Computed values

crystal & symmetry & method & result \\
\hline
Li3Yb3Sb2As & #189 & r²SCAN & magnetic moment per atom 0.00 μ_B/atom \\
Nd3CNCl2 & Cm & r²SCAN+rVV10 & formation energy per atom -1.66 eV atom⁻¹ \\